Calculated properties

Within LAK on r2SCAN geometries, AlAs (space group F-43m) doped with Zn to 1.4×10²¹ cm⁻³ (6.25% substitution of Al) (neutral dopants on a regular lattice, r2SCAN cell of the dopant-free crystal, SOC off) (remark: not checked against measurements) is found to have a shift on doping of the lowest level into which the valence band edge splits of -0.593 eV, a spectral weight of the lowest level into which the valence band edge splits of 8 %, a shift on doping of the second-lowest level into which the valence band edge splits of 0.188 eV and a spectral weight of the second-lowest level into which the valence band edge splits of 90 %.
In2O3 (Ia-3) with Br on 1.04% of the O sites (4.8×10²⁰ cm⁻³) (periodic array of neutral dopants, at the undoped r2SCAN lattice, no spin-orbit coupling) was studied in r²SCAN (remark: not checked against measurements), where its shift on doping of the lowest level into which the valence band edge splits equals -0.026 eV, its spectral weight of the lowest level into which the valence band edge splits equals 82 %, its shift on doping of the second-lowest level into which the valence band edge splits equals 0.040 eV and its spectral weight of the second-lowest level into which the valence band edge splits equals 15 %.
heavily fluorine-doped GaN (P63mc, 6.25% of the nitrogen replaced, 2.7×10²¹ dopant atoms/cm³) (neutral dopants repeated periodically, r2SCAN lattice constants of the undoped host, site symmetry m (Cs), SOC neglected) was studied in TASK on r2SCAN geometries (remark: not checked against measurements; another form is close in energy, and other methods may prefer it), where its shift on doping of the lowest level into which the valence band edge splits equals -0.167 eV, its spectral weight of the lowest level into which the valence band edge splits equals 36 %, its shift on doping of the second-lowest level into which the valence band edge splits equals -0.108 eV and its spectral weight of the second-lowest level into which the valence band edge splits equals 43 %.
Within TASK on r2SCAN geometries, cubic BN (F-43m) containing 1.3×10²¹ cm⁻³ substitutional Cd on B sites (1.56% site fraction) (neutral dopants on a regular lattice, r2SCAN cell of the dopant-free crystal, SOC off) (remark: not checked against measurements; the valence band edge is ill-defined) is found to have a shift on doping of the lowest level into which the valence band edge splits (majority spin) of -0.231 eV, a spectral weight of the lowest level into which the valence band edge splits (majority spin) of 68 %, a shift on doping of the second-lowest level into which the valence band edge splits (majority spin) of 0.516 eV and a spectral weight of the second-lowest level into which the valence band edge splits (majority spin) of 28 %.
2H-phase MoTe2 (P63/mmc) with 1.56% N-for-Te substitution (dopant concentration 4.1×10²⁰ cm⁻³) (neutral dopants periodically arranged in the layered bulk, cell fixed to the undoped r2SCAN+rVV10 one, spin-orbit interaction omitted) was studied in TASK on r2SCAN+rVV10 geometries (remark: not checked against measurements; its carriers are neither clearly free nor bound; the valence band edge is ill-defined), where its shift on doping of the lowest level into which the valence band edge splits (minority spin) equals -0.244 eV, its spectral weight of the lowest level into which the valence band edge splits (minority spin) equals 46 %, its shift on doping of the second-lowest level into which the valence band edge splits (minority spin) equals 0.327 eV and its spectral weight of the second-lowest level into which the valence band edge splits (minority spin) equals 50 %.
Cd-doped SiGe (F-43m, 7.3×10²⁰ cm⁻³, 3.12% of Si sites substituted) (atomically ordered alloy, neutral dopants on a regular lattice, r2SCAN cell of the dopant-free crystal, SOC off) was studied in r²SCAN (remark: not checked against measurements; its carriers are neither clearly free nor bound; the valence band edge is ill-defined), where its shift on doping of the lowest level into which the valence band edge splits equals -0.528 eV, its spectral weight of the lowest level into which the valence band edge splits equals 29 %, its shift on doping of the second-lowest level into which the valence band edge splits equals 0.353 eV and its spectral weight of the second-lowest level into which the valence band edge splits equals 69 %.
S-doped InGaZnO4 (R3m, 2.78% of O sites substituted, 1.4×10²¹ cm⁻³) (Ga and Zn in separate layers, periodic neutral dopants, site beside 1 Ga and 3 Zn, undoped r2SCAN lattice, site symmetry m, no SOC) was studied in TASK on r2SCAN geometries (remark: not checked against measurements; another form is close in energy, and other methods may prefer it), where its shift on doping of the lowest level into which the valence band edge splits equals -0.328 eV, its spectral weight of the lowest level into which the valence band edge splits equals 29 %, its shift on doping of the second-lowest level into which the valence band edge splits equals 0.243 eV and its spectral weight of the second-lowest level into which the valence band edge splits equals 60 %.
Within r²SCAN, O-doped AlSb (F-43m, 5.4×10²⁰ cm⁻³, 3.12% of Sb sites substituted) (neutral dopant superlattice, lattice fixed at the undoped r2SCAN+rVV10 value, 3m site, without SOC) (remark: not checked against measurements) is found to have a shift on doping of the lowest level into which the valence band edge splits (majority spin) of -0.121 eV, a spectral weight of the lowest level into which the valence band edge splits (majority spin) of 14 %, a shift on doping of the second-lowest level into which the valence band edge splits (majority spin) of -0.045 eV, a spectral weight of the second-lowest level into which the valence band edge splits (majority spin) of 58 %, a shift on doping of the third-lowest level into which the valence band edge splits (majority spin) of 0.071 eV and a spectral weight of the third-lowest level into which the valence band edge splits (majority spin) of 15 %.